DFT results

crystal & space group & case & method & remark & result \\
\hline
Zn6S2SeTe3 & P3m1 & - & DFT (PBEsol) & - & mean atomic volume 24 Å3/atom \\
Ba$_{2}$MgAl$_{2}$As$_{4}$ & C2/m & - & HSE03 & - & theoretical E$_{g}$ (direct) 1.016 eV \\
GaCl$_{2}$I & P-1 & at 1 GPa & HSE06+D3 & - & mean atomic volume 31 Å3/atom \\
Ta$_{10}$PdPt & C2/m & - & OFR2 & - & electronic density of states near the Fermi level (within about 0.4 eV) 0.873 states/eV per atom \\
InP$_{3}$Sb$_{4}$ & Cm & constrained to the InB$_{3}$Sb$_{4}$ lattice & HSE06 hybrid DFT & - & theoretical electronic band gap 0.0 eV \\
FeSi & Pm-3m & at 6 GPa & TM & - & mean atomic volume 10 Å3/atom \\
TiIrRhCd & F-43m & - & r2SCAN meta-GGA & - & ΔE$_{f}$ -0.6 eV per atom \\
MgY2Rh2 & Immm & at 6 GPa & DFT (PBEsol) & - & lowest zone-centre optic mode frequency (negative when imaginary) 119.5 1/cm \\
FeNi$_{3}$Al$_{4}$ & P4/mmm & - & HSE06 hybrid DFT & without LO-TO splitting & maximum zone-center phonon frequency (no LO-TO splitting) 438 1/cm \\
NaGaSe$_{2}$ & I-42d & - & DFT-LDA & - & mean atomic volume 25 Å3/atom \\
Mg$_{2}$Zn$_{2}$S$_{3}$Te & R3m & - & PBEsol+D3(BJ) & - & mean atomic volume 22 Å3/atom \\
KClF$_{2}$ & R-3m & - & DFT-LDA & doubtful & hole effective mass (harmonic mean over directions) 3.173 mₑ \\
Ca2MgTe3 & Cc & - & r2SCAN meta-GGA & - & ΔE$_{f}$ -1.4 eV per atom \\
HfCuGaAl & Pmmm & - & HSE06 hybrid DFT & - & ΔE$_{f}$ -0.4 eV per atom \\
Hf3CN2 & Immm & - & PET-OMAD-S (machine-learned potential) & without LO-TO splitting & maximum zone-center phonon frequency (no LO-TO splitting) 628 1/cm \\
PtIrAl$_{2}$ & Fm-3m & - & r2SCAN meta-GGA & - & electronic density of states near the Fermi level (within about 0.2 eV) 0.581 states/eV per atom; average v$_{F}$ 5.283 10⁵ m/s \\
W$_{5}$Mo & P-3m1 & constrained to the Ta$_{5}$Mo lattice & r2SCAN meta-GGA & - & electronic density of states near the Fermi level (within about 0.2 eV) 0.467 states/eV per atom; Drude ħω_p (rms average over x, y and z) 6.661 eV; ω$_{p}$ (basal plane) 6.637 eV; Drude plasma energy ħω_p along the c axis 6.708 eV; (ρλ)_avg over directions 9.863 10⁻¹⁶ Ω m²; ρλ figure of merit for basal-plane transport 9.964 10⁻¹⁶ Ω m² \\
ordered PbS$_{0.4}$Se$_{0.6}$ & I4/mmm & - & r2SCAN50 & - & mean atomic volume 28 Å3/atom \\
SbSeO & I4/mmm & constrained to the BiSeO lattice & r2SCAN meta-GGA & - & lowest zone-centre optic mode frequency (negative when imaginary) -163.8 1/cm \\
GaAl$_{2}$BN$_{4}$ & Pm & - & HSE06 hybrid DFT & - & theoretical E$_{g}$ (direct) 4.128 eV; G$_{Hill}$ 132.0 GPa; Young's modulus (Voigt–Reuss–Hill average) 333.4 GPa; Poisson's ratio (Hill) 0.262; empirical-model Hv 19.94 GPa; v$_{L}$ (polycrystal) 9.862 km s⁻¹ \\
chalcopyrite AgFeSe2 & I-42d & - & DFT-LDA & - & ΔE$_{f}$ -0.1 eV per atom \\
SnSi$_{5}$ & Cmc2$_{1}$ & - & PET-OMAD-S (machine-learned potential) & - & mean atomic volume 24 Å3/atom \\
Ca2MgTe2S & Immm & - & SevenNet-l3i5 (machine-learned potential) & doubtful: the cell and its end members may not have kept one structure & mixing energy relative to Ca$_{2}$MgS$_{3}$ and Ca$_{2}$MgTe$_{3}$ in the Immm structure 30.76 meV/atom \\
NaZnAs & P-6m2 & - & HISS & - & theoretical E$_{g}$ (direct) 1.428 eV \\
RbNa$_{2}$H$_{3}$ & Immm & +1.5% [001] uniaxial strain, lateral dimensions fixed & HSE06 hybrid DFT & - & lowest zone-centre optic mode frequency (negative when imaginary) 71.62 1/cm \\
Te$_{5}$Se & P1 & - & DFT (PBEsol) & - & isotropic aggregate V$_{S}$ 1.839 km s⁻¹; Debye characteristic temperature from elastic data 194.2 K \\
TiAs$_{2}$O$_{6}$Br$_{2}$ & P-3 & - & GW (G₀W₀@PBEsol) & doubtful: the cells may differ in a second way, such as a distortion that only some of them made, so their differences needn't come from the stated change & theoretical electronic band gap 3.7 eV \\
Sc$_{2}$AsTe & P6$_{3}$/mmc & -3% (0001) biaxial strain & HSE06 hybrid DFT & without LO-TO splitting & maximum zone-center phonon frequency (no LO-TO splitting) 282 1/cm \\
Rb$_{2}$TaNbO$_{6}$ & Imm2 & - & SOGGA & - & mean high-frequency relative permittivity 5.226; polarization-averaged long-wavelength refractive index 2.286 \\
KLiSnS2 & C2/m & at 4 GPa & HSE06 hybrid DFT & - & theoretical electronic band gap 2.6 eV \\
SrAu$_{2}$Ga & R-3m & - & r2SCAN meta-GGA & - & electronic density of states near the Fermi level (within about 0.2 eV) 0.410 states/eV per atom; average v$_{F}$ 8.922 10⁵ m/s; Drude ħω_p (rms average over x, y and z) 6.449 eV; ω$_{p}$ (basal plane) 7.652 eV; (ρλ)_avg over directions 12.12 10⁻¹⁶ Ω m²; ρλ figure of merit for basal-plane transport 8.776 10⁻¹⁶ Ω m² \\
NaCaHgSb & F-43m & - & r2SCAN meta-GGA & - & hole effective mass (harmonic mean over directions) 0.157 mₑ \\